Simulation summary

Calculations on the gas-phase protolysis RhH(CO)4 + PH3 → Rh(PH2)(CO)4 + H2 with ωB97M-V on a saddle from the learned potential OrbMol-v2 (remark: not checked against measurements; DFT didn't confirm this saddle) yield a transition-state electronic energy relative to the separated reactants (singlet path) of 327.1 kJ/mol.

With PW6B95-D3(BJ) on a saddle from the learned potential OrbMol-v2, we obtain for the gas-phase ligand exchange Ni(CH2CHCH2)Cp + Al(N(CH3)2)3 → Ni(N(CH3)2)Cp + Al(CH2CHCH2)(N(CH3)2)2 (remark: not checked against measurements; DFT didn't confirm this saddle) a transition-state electronic energy relative to the separated reactants (singlet path, step 1 of 2) of -10.8 kJ/mol.

With r2SCAN-D4 on a saddle from the learned potential OrbMol-v2, we obtain for the gas-phase abstraction RuOF4 + GeH3 → RuOF3 + GeH3F (remark: not checked against measurements; DFT didn't confirm this saddle) a transition-state electronic energy relative to the separated reactants (doublet path) of -204.7 kJ/mol.

With PBE0-D3(BJ) on a saddle from the learned potential OrbMol-v2, we obtain for the gas-phase formation of MoH<sub>3</sub>Cl and SiH<sub>3</sub>Cl from MoH<sub>2</sub>Cl<sub>2</sub> and SiH<sub>4</sub> via ligand exchange (remark: not checked against measurements; DFT didn't confirm this saddle) a transition-state electronic energy relative to the separated reactants (triplet path) of 34.7 kJ/mol.

With r2SCAN-D4 on a saddle from the learned potential OrbMol-v2, we obtain for the gas-phase ligand exchange PtH2(CH3)Cp + AlH3 → PtH3Cp + AlH2(CH3) (remark: not checked against measurements; DFT didn't confirm this saddle) a transition-state electronic energy relative to the separated reactants (singlet path, step 2 of 2) of -43.2 kJ/mol.

With PBE0-D3(BJ) on a saddle from the learned potential OrbMol-v2, we obtain for the gas-phase proton-transfer reaction W(NH<sub>2</sub>)Br<sub>4</sub> + NH<sub>3</sub> → W(NH<sub>2</sub>)<sub>2</sub>Br<sub>3</sub> + HBr (remark: not checked against measurements; DFT didn't confirm this saddle; strong spin-orbit coupling is left out) a transition-state electronic energy relative to the separated reactants (doublet path) of 19.9 kJ/mol.

Calculations on the bimolecular gas-phase addition step H<sub>2</sub>S + RuO<sub>4</sub> → RuO<sub>3</sub>(OH)(SH) with PW6B95-D3(BJ) on a saddle from the learned potential OrbMol-v2 (remark: not checked against measurements; DFT didn't confirm this saddle) yield a transition-state electronic energy relative to the separated reactants (singlet path) of 100.1 kJ/mol.